Computed values

r2SCAN + SOC predicts that TaFeRhPt [Pmmm] has a Rh orbital moment for magnetization along the b axis of -0.008 μB and a Pt orbital moment for magnetization along the b axis of 0.016 μB.
r2SCAN + SOC predicts that PbGd2F8 [C2/m] has an orbital contribution to the Gd magnetic moment with spins oriented along [−0.11 0 1] of 0.014 μB and a Gd orbital moment for magnetization along the b axis of 0.014 μB.